DFT results

The (0001) surface of Ti2VMo2 (R-3m) (13.5 Å film) was studied in r2SCAN, where its surface energy equals 2.48 J/m².

PdCoSb2(10-10) surface (P-3m1) (slab thickness = 13.7 Å) was studied in HISS (remark: doubtful: it includes the strain energy of another functional's geometry), where its surface energy equals 0.99 J/m².

Within GAM, AlNiPdHf(11-20) surface (P6_3mc) (slab thickness = 10.4 Å) (remark: doubtful: it includes the strain energy of another functional's geometry) is found to have a surface energy of 2.05 J/m².

The (100) surface of UCuPO (P4/nmm) (3.7 Å film) was studied in HSE06 (remark: doubtful: it includes the strain energy of another functional's geometry), where its surface energy equals 1.21 J/m².

copper disulfide(11-20) surface (R-3m) (slab thickness = 12.7 Å) was studied in r2SCAN+D3(BJ)-ATM, where its surface energy equals 0.67 J/m².

Within HSE06, Hf2S3(11-20) surface (R-3) (slab thickness = 9.1 Å) (remark: doubtful: it includes the strain energy of another functional's geometry) is found to have a surface energy of 0.80 J/m².

GaMg2Ba2(001) surface (C2/c) (slab thickness = 11.2 Å) was studied in r2SCAN, where its surface energy equals 0.54 J/m².

Within LDA, Cr4Mo3(110) surface (I4/mmm) (slab thickness = 8.4 Å) (remark: doubtful: it includes the strain energy of another functional's geometry) is found to have a surface energy of 3.36 J/m².

Within SevenNet-l3i5 (machine-learned potential), Al4AgCo2Ir(11-20) surface (R-3m) (slab thickness = 8.4 Å) is found to have a surface energy of 1.38 J/m².

Within PBEsol+SOC, Ni2Co(0001) surface (P-3m1) (slab thickness = 6.0 Å) is found to have a surface energy of 2.17 J/m².

The (10-10) surface of Yb3AuIn3Ge2 (P-62m) (6.3 Å film) was studied in GAM (remark: doubtful: it includes the strain energy of another functional's geometry), where its surface energy equals 0.72 J/m².

Within SevenNet-l3i5 (machine-learned potential), ZnFeTi4(110) surface (P4/mmm) (slab thickness = 6.2 Å) is found to have a surface energy of 1.45 J/m².